DFT results

r²SCAN predicts that Li$_{17}$Zr$_9$N$_{17}$ in R3m has an energy of formation of -1.27 eV/atom. r²SCAN predicts that Hf$_2$Ga$_2$N in P6$_3$/mmc has a shear modulus of 73 GPa and a Young's modulus of 186 GPa. RPBE predicts that ScZr$_2$VN$_4$ in I4/mmm (compare: mixture) has a volume in RPBE of 11.54 Å³ per atom, a formation energy in RPBE of -1.393 eV per atom and a largest moment on an atom in RPBE of 1.56 μB. r²SCAN gives YMnFeSi$_2$ in I$\bar{4}$m2 a mean energy of a set of vacancies of 2.28 eV. r²SCAN gives the (010) surface of Co2FeSi in Cmcm a surface energy of 2.15 J/m2. GGA-PBEsol gives ZrTa2SnC2 in R3m a density of 11.03 g/cm³, an energy above competing phases of 41 meV/atom and a states at Fermi level of 0.40 per eV per atom. r2SCAN+rVV10 gives LuCdAsSe in P3m1 a net moment of 0.00 μB/atom. HSEsol predicts that KLaMgTeO6 in P21/m has a volume of 12.2 Å³/atom. r²SCAN gives the (001) surface plane of Th$_3$SnO$_7$ in P4/nmm an ionization energy of 5.80 eV. r²SCAN gives Dy2Ir3Ga9 in Cmcm (remark: 4f moments left out) a net moment of 0.00 μB/atom. r²SCAN predicts that TiCoRu2Al2 in No. 156 has a shear modulus of 122 GPa and a Young's modulus of 305 GPa. HSE gives MgTi$_3$V$_2$Si$_2$O$_{16}$ in P$\bar{4}$ a computed band gap of 4.49 eV. r2SCAN+U gives CuMo$_2$O$_6$ in P$\bar{1}$ a largest atomic moment of 0.34 μB, a magnetisation of 0.00 T and a lead of parallel spins over the best other order of -84.2 meV per magnetic atom. r²SCAN predicts that Mo$_6$CTe$_8$ in R$\bar{3}$ has an energy of formation of -0.25 eV/atom. r²SCAN predicts that the (112) surface plane of ZrCuH in P4/nmm has a work function of 3.02 eV. r²SCAN predicts that the (10$\bar{1}$0) surface plane of tungsten trioxide in P6$_3$ (remark: may be polar) has a surface energy of 1.83 J/m2. r²SCAN predicts that PbTcO$_3$ in C2/c has a volume of 13.0 Å³/atom. r²SCAN predicts that BaSrCa$_5$Bi$_2$SiO$_6$ in Cm has a net moment of 0.00 μB/atom. r²SCAN predicts that LuTi30C31 in R-3 has a shear modulus of 185 GPa and a Young's modulus of 447 GPa. r²SCAN predicts that Zr$_3$Re$_5$Co in R$\bar{3}$ has a net moment of 0.00 μB/atom. r²SCAN predicts that magnesium orthostannate in Pnma has a density of 4.73 g/cm³, an energy above competing phases of 166 meV/atom and a cohesive energy of 4.91 eV/atom. Measurements on Mg2SnO4 (Fd-3m) find a density of 4.74 g/cm³. r²SCAN gives LaNb$_3$O$_6$ in P6$_3$22 an electronic permittivity by r2SCAN of 8.27. r²SCAN gives Ti$_2$Ge$_2$SbTe in P4/nmm a volume of 20.2 Å³/atom. r²SCAN predicts that KYTh$_2$O$_6$ in P$\bar{3}$m1 has a shear modulus of 50 GPa and a Young's modulus of 128 GPa.